When neutral F<sub>i</sub> in rhombohedral germanium [R-3m, #166] (+2% biaxial (111) strain, 32-atom supercell, elemental reference states) is calculated with optB86b-vdW (remark: doubtful: it includes the strain energy of another functional's geometry), the formation energy is -2.21 eV. We ran PBEsol on neutral Ge<sub>Mo</sub> in tetragonal ordered W<sub>0.5</sub>Mo<sub>0.5</sub>Ge<sub>0.5</sub>Si<sub>1.5</sub> [P4mm, #99] (24-atom supercell, referenced to the pure elements) and found that its formation energy is 5.50 eV. When neutral V<sub>O</sub> (next to 3 Mg and 3 Zn) in monoclinic Mg<sub>2</sub>ZnO<sub>3</sub> [P2<sub>1</sub>/m, #11] (24-atom supercell, referenced to the pure elements) is calculated with LDA, the formation energy is 5.70 eV. We ran PBEsol on neutral V<sub>Mg</sub> (site 2 of 2) in rhombohedral ordered Mg<sub>0.6</sub>Zn<sub>0.4</sub>O [R-3m, #166] (40-atom supercell, referenced to the pure elements) and found that its formation energy is 7.29 eV. We ran MACE-MPA-0 (machine-learned potential) on neutral V<sub>Sn</sub> in rutile tin dioxide [P4<sub>2</sub>/mnm, #136] (supercell size: 24 atoms, chemical potential limit: O-rich) and found that its formation energy is 6.26 eV. We ran MACE-MPA-0+D3(BJ) (machine-learned potential) on neutral V<sub>O</sub> (site 3 of 4) in tetragonal ordered Ba<sub>0.5</sub>Ca<sub>0.5</sub>TiO<sub>3</sub> [P4mm, #99] (30-atom supercell, referenced to the pure elements) (remark: doubtful: it relaxed to a cell whose proportions differ from the given one's by over 8%) and found that its formation energy is 4.80 eV. We ran PBEsol on neutral V<sub>Ge</sub> in beta-germanium nitride [P6<sub>3</sub>/m, #176] (supercell size: 28 atoms, chemical potential limit: Ge-rich) and found that its formation energy is 9.46 eV. We ran SevenNet-0 (machine-learned potential) on neutral Sn<sub>Ge</sub> in tetragonal ordered Sn<sub>0.5</sub>Ge<sub>0.25</sub>Si<sub>0.25</sub> [P-4m2, #115] (+0.5% biaxial (001) strain, 32-atom supercell, elemental reference states) and found that its formation energy is 0.20 eV.